compound  case  theory  remark  segregation energy with the solute's ground-state site in bulk NiAl taken as zero (negative when bound) [eV]
C (interstitial) at a grain boundary in NiAl (CsCl prototype, asymmetric Σ75, (3 4̄ 0)/(2 1̄1 10), 52.2°)  ML-potential energy ranking 2 of 108 (1 = lowest energy), solute loading 0.81 atoms per nm²  RPBE  not checked against measurements; may depend on the cell's size  -1.50